Relaxed structures from a DFT study of P on As's site at the Ga core of the Lomer edge dislocation in GaAs (F-43m)

They can include metastable forms and reference structures, such as a clean host or a free molecule. Learned potentials proposed many of the starting structures, and made any amorphous part.

The defect in the dipole's cell (As279Ga280P), relaxed in r2SCAN:
560
Lattice="19.9079 -20.1493 -2.0116 19.9108 20.1493 1.9971 0 0 16.0337" pbc="T T T"
Ga 19.947 -18.002 -0.007
As 22.041 -16.565 -0.009
As 18.07 -16.51 -0.008
Ga 24.429 -12.285 -0.009
Ga 20.436 -12.249 -0.008
Ga 16.538 -12.134 -0.009
Ga 12.629 -11.975 -0.005
As 26.509 -10.885 -0.01
As 18.529 -10.753 -0.007
As 22.451 -10.812 -0.009
As 10.614 -10.671 -0.004
As 14.631 -10.668 -0.011
Ga 8.636 -6.671 -0.004
Ga 12.593 -6.671 -0.006
Ga 16.495 -6.562 -0.006
Ga 20.366 -6.475 -0.008
Ga 24.376 -6.468 -0.01
Ga 28.467 -6.378 -0.011
Ga 32.581 -6.378 -0.012
As 10.614 -5.354 -0.025
As 6.728 -5.222 -0.005
As 14.501 -5.224 -0.006
As 18.354 -5.036 -0.007
As 22.317 -5.027 -0.009
As 26.355 -4.975 -0.01
As 34.692 -4.975 -0.012
As 30.524 -4.854 -0.011
Ga 9.4 -1.251 -0.014
Ga 11.831 -1.254 -0.013
Ga 5.552 -0.822 -0.002
Ga 15.676 -0.822 -0.007
Ga 1.538 -0.742 -0.001
Ga 19.69 -0.742 -0.008
Ga 23.727 -0.698 -0.009
Ga 37.321 -0.697 -0.014
Ga 27.818 -0.62 -0.01
Ga 33.23 -0.619 -0.012
As 19.551 -19.403 1.997
Ga 18.287 -15.092 1.996
Ga 22.255 -15.142 1.996
As 20.326 -13.672 1.996
As 24.346 -13.74 1.995
As 16.472 -13.514 1.996
Ga 18.528 -9.359 1.997
Ga 22.453 -9.367 1.995
Ga 26.498 -9.394 1.994
Ga 10.614 -9.328 2
Ga 14.623 -9.328 1.998
As 8.607 -8.012 2
As 12.621 -8.012 1.999
As 16.577 -7.932 1.998
As 20.469 -7.899 1.996
As 24.462 -7.929 1.994
As 28.51 -7.876 1.993
Ga 10.615 -4.029 1.991
Ga 6.844 -3.863 2.001
Ga 14.387 -3.865 1.999
Ga 18.16 -3.624 1.997
Ga 22.129 -3.595 1.995
Ga 26.22 -3.519 1.994
Ga 34.828 -3.519 1.992
Ga 30.524 -3.36 1.993
As 8.79 -2.512 1.998
As 12.441 -2.515 1.999
As 5.119 -2.214 2.002
As 16.11 -2.214 1.997
As 20.048 -2.147 1.997
As 24.058 -2.117 1.995
As 36.99 -2.117 1.991
As 28.222 -2.023 1.994
As 32.826 -2.022 1.992
Ga 8.182 1.902 1.999
Ga 13.046 1.903 1.996
Ga 4.051 2.097 2.003
Ga 17.178 2.097 1.996
Ga 21.191 2.147 1.996
Ga 25.128 2.207 1.996
Ga 35.921 2.208 1.99
Ga 28.791 2.683 1.994
Ga 32.257 2.684 1.993
As 10.614 3.103 1.999
As 6.24 3.463 2
As 14.989 3.462 1.997
As 19.096 3.584 1.997
As 23.068 3.639 1.996
As 26.768 3.935 1.994
As 34.279 3.934 1.992
As 30.524 4.28 1.994
Ga 8.598 7.717 2.001
Ga 12.632 7.717 2
Ga 16.709 7.864 1.998
Ga 20.703 7.901 1.997
Ga 24.601 8.015 1.992
Ga 28.51 8.175 1.993
As 10.615 9.242 2
As 14.629 9.264 1.999
As 18.688 9.336 1.998
As 22.61 9.398 1.995
As 26.507 9.482 1.989
Ga 24.645 13.588 1.995
Ga 16.764 13.681 1.999
Ga 20.774 13.674 1.997
As 18.823 15.123 1.998
As 22.786 15.113 1.996
Ga 19.946 -18.001 4.001
As 22.041 -16.565 4
As 18.069 -16.508 4.001
Ga 24.43 -12.285 3.998
Ga 20.437 -12.249 4
Ga 16.541 -12.139 4.002
Ga 12.629 -11.975 4.004
As 26.51 -10.885 3.998
As 18.529 -10.753 4.002
As 22.452 -10.813 3.999
As 10.614 -10.67 4.005
As 14.635 -10.674 4.003
Ga 8.633 -6.671 4.005
Ga 12.595 -6.67 4.003
Ga 16.497 -6.564 4.002
Ga 20.367 -6.475 4
Ga 24.376 -6.468 3.999
Ga 28.467 -6.378 3.998
Ga 32.581 -6.378 3.997
As 10.614 -5.356 4.005
As 6.726 -5.223 4.005
As 14.504 -5.224 4.003
As 18.354 -5.037 4.001
As 22.317 -5.027 4
As 26.355 -4.975 3.998
As 34.692 -4.975 3.996
As 30.524 -4.854 3.997
Ga 9.398 -1.24 4.004
Ga 11.832 -1.242 4.005
Ga 5.551 -0.823 4.007
Ga 15.677 -0.823 4.002
Ga 1.538 -0.741 4.008
Ga 19.691 -0.741 4.001
Ga 23.727 -0.697 4
Ga 37.321 -0.697 3.995
Ga 27.818 -0.62 3.998
Ga 33.23 -0.619 3.997
As 7.748 0.526 4.006
As 13.479 0.527 4.003
As 3.675 0.694 4.008
As 17.553 0.694 4.001
As 21.586 0.747 4
As 25.622 0.819 4
As 35.427 0.819 3.995
As 29.28 1.345 3.998
As 31.767 1.346 3.997
Ga 10.615 4.629 4.004
Ga 6.402 4.905 4.006
Ga 14.828 4.905 4.002
Ga 18.884 5.008 4.001
Ga 22.852 5.057 3.999
Ga 26.679 5.309 3.998
Ga 34.37 5.308 3.996
Ga 30.524 5.581 3.997
As 8.58 6.211 4.005
As 12.649 6.211 4.004
As 16.792 6.409 4.002
As 20.812 6.477 4.001
As 24.666 6.636 3.997
As 28.514 6.84 3.998
As 32.534 6.84 3.996
Ga 10.616 10.747 4.004
Ga 14.641 10.755 4.003
Ga 18.687 10.782 4.002
Ga 22.611 10.791 4
Ga 26.516 10.821 3.998
As 16.677 12.22 4.003
As 24.563 12.219 3.999
As 12.629 12.273 4.004
As 20.67 12.25 4.001
Ga 22.98 16.526 4.001
Ga 19.01 16.554 4.002
As 21.091 18.002 4.001
As 19.551 -19.403 6.005
Ga 18.287 -15.092 6.006
Ga 22.254 -15.141 6.004
As 20.326 -13.672 6.005
As 24.344 -13.738 6.003
As 16.472 -13.513 6.009
Ga 18.528 -9.359 6.006
Ga 22.453 -9.367 6.003
Ga 26.498 -9.394 6.002
Ga 10.614 -9.328 6.009
Ga 14.623 -9.328 6.008
As 8.607 -8.012 6.01
As 12.621 -8.012 6.008
As 16.577 -7.932 6.007
As 20.469 -7.899 6.005
As 24.462 -7.929 6.003
As 28.51 -7.876 6.002
Ga 10.615 -4.029 6.019
Ga 6.844 -3.863 6.01
Ga 14.387 -3.865 6.008
Ga 18.16 -3.624 6.005
Ga 22.129 -3.595 6.004
Ga 26.22 -3.519 6.002
Ga 34.828 -3.519 6
Ga 30.524 -3.36 6.002
As 8.79 -2.512 6.01
As 12.441 -2.515 6.011
As 5.119 -2.214 6.011
As 16.11 -2.214 6.006
As 20.048 -2.147 6.005
As 24.058 -2.117 6.004
As 36.99 -2.117 5.999
As 28.222 -2.023 6.002
As 32.826 -2.022 6.001
Ga 8.182 1.902 6.013
Ga 13.046 1.903 6.01
Ga 4.051 2.097 6.012
Ga 17.179 2.098 6.005
Ga 21.192 2.148 6.005
Ga 25.128 2.208 6.004
Ga 35.92 2.208 5.999
Ga 28.791 2.684 6.002
Ga 32.256 2.685 6.001
As 10.614 3.103 6.009
As 6.24 3.463 6.012
As 14.989 3.462 6.008
As 19.096 3.584 6.006
As 23.068 3.641 6.005
As 26.768 3.935 6.003
As 34.279 3.935 6
As 30.523 4.282 6.002
Ga 8.599 7.717 6.009
Ga 12.632 7.716 6.008
Ga 16.709 7.864 6.006
Ga 20.702 7.901 6.005
Ga 24.597 8.011 6.003
Ga 28.51 8.174 6.003
As 10.615 9.242 6.008
As 14.629 9.264 6.007
As 18.687 9.336 6.006
As 22.609 9.397 6.004
As 26.503 9.475 6.003
Ga 24.643 13.587 6.003
Ga 16.764 13.681 6.007
Ga 20.773 13.674 6.006
As 18.822 15.123 6.006
As 22.785 15.113 6.005
Ga 19.946 -18.002 8.009
As 22.041 -16.565 8.008
As 18.07 -16.51 8.009
Ga 24.429 -12.284 8.007
Ga 20.436 -12.249 8.009
Ga 16.538 -12.134 8.013
Ga 12.629 -11.975 8.013
As 26.509 -10.884 8.007
As 18.528 -10.753 8.011
As 22.45 -10.812 8.008
As 10.614 -10.671 8.013
As 14.631 -10.668 8.017
Ga 8.636 -6.671 8.015
Ga 12.593 -6.671 8.013
Ga 16.496 -6.562 8.011
Ga 20.366 -6.475 8.008
Ga 24.376 -6.468 8.007
Ga 28.467 -6.378 8.006
Ga 32.581 -6.378 8.005
As 10.614 -5.354 8.034
As 6.728 -5.222 8.015
As 14.502 -5.224 8.013
As 18.354 -5.037 8.009
As 22.317 -5.027 8.008
As 26.355 -4.975 8.007
As 34.692 -4.975 8.005
As 30.524 -4.854 8.006
Ga 9.4 -1.251 8.022
Ga 11.831 -1.254 8.023
Ga 5.552 -0.822 8.015
Ga 15.676 -0.822 8.01
Ga 1.538 -0.741 8.016
Ga 19.691 -0.742 8.009
Ga 23.727 -0.697 8.008
Ga 37.321 -0.697 8.003
Ga 27.818 -0.62 8.007
Ga 33.23 -0.619 8.005
As 7.752 0.52 8.019
As 13.475 0.521 8.016
As 3.675 0.694 8.016
As 17.553 0.695 8.009
As 21.585 0.746 8.008
As 25.622 0.818 8.008
As 35.427 0.819 8.003
As 29.28 1.345 8.006
As 31.767 1.346 8.005
Ga 10.615 4.631 8.013
Ga 6.4 4.909 8.014
Ga 14.83 4.908 8.011
Ga 18.884 5.008 8.01
Ga 22.852 5.057 8.01
Ga 26.679 5.309 8.007
Ga 34.37 5.308 8.005
Ga 30.524 5.582 8.007
As 8.58 6.212 8.013
As 12.65 6.212 8.012
As 16.794 6.411 8.011
As 20.813 6.478 8.01
As 24.666 6.636 8.01
As 28.514 6.841 8.007
As 32.534 6.841 8.005
Ga 10.616 10.747 8.013
Ga 14.641 10.755 8.012
Ga 18.687 10.782 8.011
Ga 22.611 10.791 8.008
Ga 26.516 10.821 8.009
As 16.677 12.22 8.011
As 24.563 12.219 8.008
As 12.629 12.273 8.012
As 20.67 12.25 8.01
Ga 22.98 16.525 8.009
Ga 19.01 16.554 8.011
As 21.091 18.002 8.009
As 19.551 -19.403 10.014
Ga 18.288 -15.093 10.013
Ga 22.255 -15.141 10.013
As 20.326 -13.672 10.013
As 24.344 -13.738 10.012
As 16.472 -13.516 10.015
Ga 18.527 -9.359 10.015
Ga 22.451 -9.366 10.012
Ga 26.498 -9.394 10.011
Ga 10.614 -9.328 10.016
Ga 14.617 -9.32 10.023
As 8.615 -8 10.028
As 12.613 -8 10.026
As 16.575 -7.931 10.015
As 20.467 -7.898 10.013
As 24.461 -7.929 10.011
As 28.51 -7.876 10.01
Ga 6.843 -3.861 10.02
Ga 14.388 -3.863 10.019
Ga 18.158 -3.624 10.013
Ga 22.128 -3.595 10.012
Ga 26.219 -3.519 10.011
Ga 34.829 -3.519 10.009
Ga 30.524 -3.361 10.01
As 8.8 -2.528 10.029
As 12.431 -2.531 10.029
As 5.12 -2.212 10.019
As 16.109 -2.212 10.014
As 20.047 -2.147 10.014
As 24.057 -2.117 10.012
As 36.99 -2.117 10.007
As 28.222 -2.023 10.011
As 32.826 -2.022 10.009
Ga 8.18 1.908 10.018
Ga 13.048 1.909 10.015
Ga 4.051 2.098 10.02
Ga 17.179 2.098 10.013
Ga 21.191 2.147 10.013
Ga 25.128 2.207 10.013
Ga 35.92 2.208 10.007
Ga 28.791 2.683 10.011
Ga 32.256 2.684 10.009
As 10.614 3.106 10.017
As 6.238 3.466 10.018
As 14.991 3.466 10.015
As 19.097 3.584 10.014
As 23.068 3.639 10.013
As 26.768 3.935 10.011
As 34.279 3.934 10.009
As 30.524 4.28 10.01
Ga 8.598 7.717 10.018
Ga 12.632 7.717 10.016
Ga 16.71 7.865 10.015
Ga 20.703 7.901 10.014
Ga 24.601 8.015 10.015
Ga 28.51 8.175 10.012
As 10.615 9.242 10.017
As 14.629 9.265 10.016
As 18.688 9.337 10.015
As 22.61 9.398 10.013
As 26.507 9.482 10.018
Ga 24.645 13.588 10.012
Ga 16.764 13.681 10.016
Ga 20.774 13.674 10.014
As 18.823 15.122 10.014
As 22.786 15.113 10.013
Ga 10.615 -4.063 10.078
Ga 19.946 -18.002 12.018
As 22.041 -16.565 12.017
As 18.07 -16.51 12.018
Ga 24.429 -12.284 12.016
Ga 20.437 -12.249 12.017
Ga 16.541 -12.138 12.019
Ga 12.627 -11.976 12.02
As 26.509 -10.885 12.015
As 18.529 -10.753 12.019
As 22.451 -10.812 12.016
As 10.613 -10.67 12.021
As 14.634 -10.675 12.02
Ga 8.687 -6.635 12.022
Ga 12.543 -6.636 12.021
Ga 16.483 -6.565 12.019
Ga 20.359 -6.474 12.017
Ga 24.373 -6.468 12.015
Ga 28.466 -6.378 12.014
Ga 32.582 -6.378 12.014
P 10.615 -5.364 12.022
As 6.745 -5.224 12.022
As 14.486 -5.227 12.02
As 18.343 -5.037 12.018
As 22.312 -5.027 12.017
As 26.353 -4.975 12.015
As 34.694 -4.975 12.013
As 30.524 -4.855 12.014
Ga 9.398 -1.232 12.021
Ga 11.834 -1.235 12.021
Ga 5.55 -0.821 12.023
Ga 15.678 -0.821 12.019
Ga 1.538 -0.741 12.025
Ga 19.691 -0.741 12.018
Ga 23.727 -0.697 12.016
Ga 37.321 -0.697 12.012
Ga 27.818 -0.62 12.015
Ga 33.23 -0.619 12.013
As 7.745 0.529 12.023
As 13.482 0.53 12.019
As 3.674 0.695 12.025
As 17.554 0.696 12.018
As 21.585 0.746 12.017
As 25.622 0.818 12.017
As 35.427 0.819 12.011
As 29.28 1.345 12.015
As 31.767 1.346 12.014
Ga 10.615 4.632 12.021
Ga 6.4 4.909 12.023
Ga 14.83 4.908 12.019
Ga 18.884 5.008 12.018
Ga 22.851 5.056 12.017
Ga 26.679 5.308 12.016
Ga 34.369 5.308 12.013
Ga 30.524 5.58 12.014
As 8.58 6.213 12.022
As 12.65 6.212 12.021
As 16.794 6.411 12.019
As 20.813 6.477 12.018
As 24.665 6.634 12.016
As 28.515 6.839 12.015
As 32.534 6.84 12.013
Ga 10.616 10.747 12.021
Ga 14.642 10.755 12.02
Ga 18.688 10.783 12.019
Ga 22.613 10.791 12.017
Ga 26.523 10.83 12.024
As 16.678 12.22 12.02
As 24.565 12.22 12.016
As 12.629 12.274 12.021
As 20.672 12.251 12.018
Ga 22.982 16.526 12.017
Ga 19.011 16.554 12.019
As 21.092 18.002 12.018
As 19.552 -19.403 14.022
Ga 18.288 -15.093 14.022
Ga 22.255 -15.141 14.021
As 20.326 -13.672 14.021
As 24.344 -13.738 14.02
As 16.473 -13.516 14.023
Ga 18.527 -9.359 14.022
Ga 22.452 -9.366 14.02
Ga 26.498 -9.394 14.019
Ga 10.614 -9.328 14.027
Ga 14.617 -9.32 14.017
As 8.615 -8 14.017
As 12.613 -8 14.015
As 16.575 -7.931 14.024
As 20.467 -7.899 14.021
As 24.462 -7.929 14.02
As 28.51 -7.876 14.019
Ga 10.615 -4.063 13.966
Ga 6.843 -3.861 14.024
Ga 14.388 -3.863 14.022
Ga 18.158 -3.624 14.022
Ga 22.128 -3.595 14.02
Ga 26.219 -3.519 14.019
Ga 34.829 -3.519 14.017
Ga 30.524 -3.361 14.018
As 8.8 -2.527 14.013
As 12.431 -2.531 14.014
As 5.12 -2.212 14.028
As 16.109 -2.212 14.023
As 20.047 -2.148 14.021
As 24.057 -2.117 14.02
As 36.99 -2.117 14.016
As 28.222 -2.023 14.019
As 32.826 -2.023 14.017
Ga 8.18 1.908 14.027
Ga 13.048 1.909 14.024
Ga 4.051 2.098 14.029
Ga 17.179 2.098 14.022
Ga 21.192 2.147 14.021
Ga 25.128 2.207 14.021
Ga 35.92 2.208 14.015
Ga 28.791 2.683 14.019
Ga 32.256 2.684 14.018
As 10.614 3.106 14.025
As 6.238 3.466 14.027
As 14.991 3.466 14.024
As 19.097 3.584 14.022
As 23.068 3.639 14.022
As 26.768 3.934 14.019
As 34.279 3.934 14.017
As 30.523 4.28 14.019
Ga 8.598 7.717 14.026
Ga 12.632 7.717 14.025
Ga 16.71 7.865 14.023
Ga 20.703 7.901 14.022
Ga 24.598 8.011 14.02
Ga 28.511 8.173 14.019
As 10.615 9.242 14.026
As 14.629 9.265 14.024
As 18.688 9.337 14.023
As 22.61 9.397 14.021
As 26.505 9.475 14.02
Ga 24.658 13.587 14.02
Ga 16.767 13.681 14.024
Ga 20.78 13.675 14.022
As 18.827 15.122 14.023
As 22.796 15.112 14.022
As 7.752 0.52 16.027
As 13.475 0.521 16.023
As 3.675 0.694 16.033
As 17.553 0.694 16.026
As 21.585 0.746 16.025
As 25.622 0.818 16.025
As 35.427 0.819 16.02
As 29.28 1.345 16.023
As 31.767 1.346 16.022
Ga 10.615 4.631 16.029
Ga 6.4 4.909 16.031
Ga 14.83 4.908 16.028
Ga 18.884 5.008 16.027
Ga 22.851 5.056 16.026
Ga 26.679 5.308 16.024
Ga 34.37 5.308 16.021
Ga 30.524 5.58 16.023
As 8.58 6.212 16.03
As 12.65 6.212 16.029
As 16.794 6.411 16.028
As 20.813 6.477 16.026
As 24.665 6.634 16.024
As 28.515 6.839 16.024
As 32.534 6.839 16.022
Ga 10.616 10.747 16.03
Ga 14.642 10.755 16.029
Ga 18.688 10.783 16.027
Ga 22.613 10.791 16.025
Ga 26.523 10.83 16.017
As 16.678 12.22 16.028
As 24.565 12.22 16.024
As 12.629 12.273 16.029
As 20.672 12.251 16.026
Ga 22.982 16.526 16.026
Ga 19.012 16.554 16.027
As 21.092 18.002 16.026
